First-principles data

compound	space group	case	theory	remark	result
SrAgCu	P-6m2	(11-20) surface, 13.4 Å film	mBEEF	-	density of states within about 0.2 eV of the Fermi energy 0.356 states/eV per atom
CaPd4In2	I4/mcm	(100) surface, 7.9 Å film	HISS	doubtful	density of states within about 0.2 eV of the Fermi energy 0.335 states/eV per atom
V$_2$Fe$_3$Al	-	(101)-oriented slab, ≈11-Å-thick layer, film plane {310} in the underlying cubic frame, outermost Fe exchanged for Co	r²SCAN	doubtful	density of states within about 0.2 eV of the Fermi energy 0.647 states/eV per atom; spin polarization around the Fermi energy 18.72 %; maximum spin magnetic moment on a single atom 2.692 μB
Cu$_2$Si	P-62m, no. 189	-	HSE	-	density of states within about 0.2 eV of the Fermi energy 0.197 states/eV per atom
SrScIn	P4/nmm, no. 129	-	LDA	-	density of states within about 0.2 eV of the Fermi energy 0.630 states/eV per atom
Al	I4/mmm, no. 139	(110) surface, 10.0 Å thick layer	GGA-PBEsol	doubtful	density of states within about 0.2 eV of the Fermi energy 0.414 states/eV per atom
La2AlSi	Amm2	-	HISS+SOC	-	density of states within about 0.2 eV of the Fermi energy 0.715 states/eV per atom; mean magnitude of the group velocity on the Fermi surface 3.217 10⁵ m/s
In$_2$AlSb$_3$	Cmc2$_1$, no. 36	(010) surface, 9.1 Å thick layer	HSE	doubtful	density of states within about 0.2 eV of the Fermi energy 0.344 states/eV per atom
NiAg$_2$Cu$_4$	I4mm, no. 107	(100) surface, 6.9 Å thick layer	LDA	-	density of states within about 0.2 eV of the Fermi energy 0.514 states/eV per atom
ZrRhPdAl	I-4m2	(100) surface, 4.1 Å film	GGA-PBEsol	-	density of states within about 0.2 eV of the Fermi energy 0.651 states/eV per atom
RhPdAs	P4/nmm, no. 129	(100) surface, 5.8 Å thick layer	HISS	-	density of states within about 0.2 eV of the Fermi energy 0.337 states/eV per atom
Ti$_3$B$_4$	Immm, no. 71	(100) surface, 6.0 Å thick layer	r²SCAN	-	density of states within about 0.2 eV of the Fermi energy 0.519 states/eV per atom
NbRu5	Cmmm	(100) surface, 7.6 Å film	GGA-PBEsol	doubtful: the average over energy may be far from the value at the Fermi level itself, and can even change the other way	density of states within about 0.2 eV of the Fermi energy 1.412 states/eV per atom
ZrRh$_8$Sb$_2$	Immm, no. 71	(001) surface, 6.1 Å thick layer	HSEsol	-	density of states within about 0.2 eV of the Fermi energy 0.765 states/eV per atom
Mg$_2$LaAu$_4$Zn	R-3m, no. 166	(10-10) surface, 6.5 Å thick layer	HSE	-	density of states within about 0.2 eV of the Fermi energy 0.310 states/eV per atom
ScTiCo2	-	(110) film, about 8 Å thick, with Mg for the outermost Sc	r²SCAN	-	density of states within about 0.2 eV of the Fermi energy 0.836 states/eV per atom
WNiSi	Pnma, no. 62	(001) surface, 6.9 Å thick layer	r²SCAN	-	density of states within about 0.2 eV of the Fermi energy 0.506 states/eV per atom
MgTi$_2$Pt$_2$	P4/mbm, no. 127	-	HSE	-	density of states within about 0.2 eV of the Fermi energy 0.388 states/eV per atom
Pt$_2$Ag	P-3m1, no. 164	(0001) surface, 14.0 Å thick layer	r²SCAN	-	density of states within about 0.2 eV of the Fermi energy 0.823 states/eV per atom
La2PdAgGe2	P-6m2	(11-20) surface, 6.6 Å film	r²SCAN	-	density of states within about 0.2 eV of the Fermi energy 0.792 states/eV per atom
Ta2VMo3	P4/mmm	-	HSE	-	density of states within about 0.2 eV of the Fermi energy 0.627 states/eV per atom
4H-Ag	P63/mmc	(11-20) surface, 7.2 Å film	SCC-DFTB (tight binding)	-	density of states within about 0.2 eV of the Fermi energy 0.232 states/eV per atom
Co$_6$PdNi	P3m1, no. 156	(11-20) surface, 5.0 Å thick layer	HSE	doubtful: the run may have ended in a false, metastable or unconverged electronic or spin state	density of states within about 0.2 eV of the Fermi energy 0.196 states/eV per atom; spin polarization around the Fermi energy 14.63 %; maximum spin magnetic moment on a single atom 2.273 μB
WRuGe$_2$	Fm-3m, no. 225	(110) surface, 4.3 Å thick layer	r²SCAN+D3(BJ)-ATM	doubtful	density of states within about 0.2 eV of the Fermi energy 0.552 states/eV per atom